Calculated properties

We ran r²SCAN+rVV10 shifted to the HSE06 gap on CaGeTe2 (R-3m) and found that its long-wavelength limit of the optical refractive index n∞ is 3.45, its electronic part of the relative permittivity (εel) is 11.9, its real refractive index (589 nm) is 4.50, its birefringence in the long-wavelength limit is 0.190, its refractive-index anisotropy at 589 nm is 0.726 and its absorption threshold for vertical transitions at α = 1 μm⁻¹ is 2.10 eV.

When Na2LaNpO6 (P21/c) is calculated with r²SCAN shifted to the HSE06 gap with spin–orbit coupling, the long-wavelength limit of the optical refractive index n∞ is 2.02, the electronic part of the relative permittivity (εel) is 4.10, the real refractive index (589 nm) is 2.10, the birefringence in the long-wavelength limit is 0.009, the refractive-index anisotropy at 589 nm is 0.009 and the Abbe number Vd is 15.

When orthorhombic lanthanum rhodium oxide is calculated with r²SCAN shifted to the HSE06 gap, the long-wavelength limit of the optical refractive index n∞ is 2.73, the electronic part of the relative permittivity (εel) is 7.44, the real refractive index (589 nm) is 3.13, the birefringence in the long-wavelength limit is 0.067, the refractive-index anisotropy at 589 nm is 0.126 and the absorption threshold for vertical transitions at α = 1 μm⁻¹ is 2.34 eV.

We ran r²SCAN shifted to the HSE06 gap on SrCa3U2N6 (C2/m) and found that its long-wavelength limit of the optical refractive index n∞ is 2.44, its electronic part of the relative permittivity (εel) is 5.94, its real refractive index (589 nm) is 2.60, its birefringence in the long-wavelength limit is 0.218, its refractive-index anisotropy at 589 nm is 0.265 and its absorption threshold for vertical transitions at α = 1 μm⁻¹ is 2.35 eV.

When TiOBr (titanium(III) oxybromide) (Pmmn) is calculated with r²SCAN+U+rVV10 shifted to the HSE06 gap, the long-wavelength limit of the optical refractive index n∞ is 2.05, the electronic part of the relative permittivity (εel) is 4.19, the real refractive index (589 nm) is 2.12, the birefringence in the long-wavelength limit is 0.047, the refractive-index anisotropy at 589 nm is 0.044 and the absorption threshold for vertical transitions at α = 1 μm⁻¹ is 2.99 eV.

When FrRbO2 (C2/c) is calculated with r²SCAN+rVV10 shifted to the HSE06 gap, the long-wavelength limit of the optical refractive index n∞ is 1.74, the electronic part of the relative permittivity (εel) is 3.01, the real refractive index (589 nm) is 1.78, the birefringence in the long-wavelength limit is 0.104, the refractive-index anisotropy at 589 nm is 0.118 and the Abbe number Vd is 23.

When NaBaInS3 (Cmcm) is calculated with r²SCAN+rVV10 shifted to the HSE06 gap, the long-wavelength limit of the optical refractive index n∞ is 2.22, the electronic part of the relative permittivity (εel) is 4.94, the real refractive index (589 nm) is 2.34, the birefringence in the long-wavelength limit is 0.039, the refractive-index anisotropy at 589 nm is 0.037 and the absorption threshold for vertical transitions at α = 1 μm⁻¹ is 2.74 eV.

When Sr3Ce(CO3)3(PO4) (R3m) is calculated with r²SCAN+U shifted to the HSE06 gap, the long-wavelength limit of the optical refractive index n∞ is 1.63, the electronic part of the relative permittivity (εel) is 2.66, the real refractive index (589 nm) is 1.64, the birefringence in the long-wavelength limit is 0.086, the refractive-index anisotropy at 589 nm is 0.090 and the Abbe number Vd is 85. In experiments on it, the refractive index is 1.708 (daqingshanite-(Ce), trigonal, single crystal, at 589 nm, in the basal plane).

When TiS2 (titanium disulphide) (I4/m) is calculated with r²SCAN shifted to the HSE06 gap, the long-wavelength limit of the optical refractive index n∞ is 3.46, the electronic part of the relative permittivity (εel) is 12.0, the real refractive index (589 nm) is 4.46, the birefringence in the long-wavelength limit is 0.601, the refractive-index anisotropy at 589 nm is 0.429 and the absorption threshold for vertical transitions at α = 1 μm⁻¹ is 1.14 eV. When TiS2 (P-3m1) is measured, the refractive index is 3.79 (at 589 nm, only one index listed) and the electronic permittivity is 13.7 (in the basal plane, infrared reflectivity).

When monoclinic tungsten(IV) oxide is calculated with r²SCAN+U shifted to the HSE06 gap, the long-wavelength limit of the optical refractive index n∞ is 3.22, the electronic part of the relative permittivity (εel) is 10.4, the real refractive index (589 nm) is 2.69, the birefringence in the long-wavelength limit is 0.135, the refractive-index anisotropy at 589 nm is 1.279 and the absorption threshold for vertical transitions at α = 1 μm⁻¹ is 0.47 eV.

We ran r²SCAN shifted to the HSE06 gap on Li4Ho3YS8 (R-3m) and found that its long-wavelength limit of the optical refractive index n∞ is 2.32, its electronic part of the relative permittivity (εel) is 5.39, its real refractive index (589 nm) is 2.44, its birefringence in the long-wavelength limit is 0.094, its refractive-index anisotropy at 589 nm is 0.115 and its Abbe number Vd is 15.

When YAlS3 (R-3) is calculated with r²SCAN shifted to the HSE06 gap, the long-wavelength limit of the optical refractive index n∞ is 2.47, the electronic part of the relative permittivity (εel) is 6.09, the real refractive index (589 nm) is 2.61, the birefringence in the long-wavelength limit is 0.008, the refractive-index anisotropy at 589 nm is 0.017 and the Abbe number Vd is 13.

We ran r²SCAN+rVV10 shifted to the HSE06 gap on CsRb2BAs2 (C2/c) and found that its long-wavelength limit of the optical refractive index n∞ is 2.22, its electronic part of the relative permittivity (εel) is 4.91, its real refractive index (589 nm) is 2.52, its birefringence in the long-wavelength limit is 0.628, its refractive-index anisotropy at 589 nm is 1.055 and its absorption threshold for vertical transitions at α = 1 μm⁻¹ is 2.57 eV.

When C26H22Cl2IrN6 (P-1) is calculated with r²SCAN+rVV10 shifted to the HSE06 gap, the long-wavelength limit of the optical refractive index n∞ is 2.13, the electronic part of the relative permittivity (εel) is 4.52, the real refractive index (589 nm) is 1.90, the birefringence in the long-wavelength limit is 0.738, the refractive-index anisotropy at 589 nm is 1.267 and the absorption threshold for vertical transitions at α = 1 μm⁻¹ is 1.24 eV.

We ran r²SCAN+rVV10 shifted to the HSE06 gap on C32H30O8S2 (P-1) and found that its long-wavelength limit of the optical refractive index n∞ is 2.00, its electronic part of the relative permittivity (εel) is 3.98, its real refractive index (589 nm) is 1.98, its birefringence in the long-wavelength limit is 0.645, its refractive-index anisotropy at 589 nm is 1.024 and its absorption threshold for vertical transitions at α = 1 μm⁻¹ is 1.16 eV.

When FrFe2Cl6 (C2) is calculated with r²SCAN+U+rVV10 shifted to the HSE06 gap, the long-wavelength limit of the optical refractive index n∞ is 1.74, the electronic part of the relative permittivity (εel) is 3.02, the real refractive index (589 nm) is 1.80, the birefringence in the long-wavelength limit is 0.030, the refractive-index anisotropy at 589 nm is 0.052 and the absorption threshold for vertical transitions at α = 1 μm⁻¹ is 2.59 eV.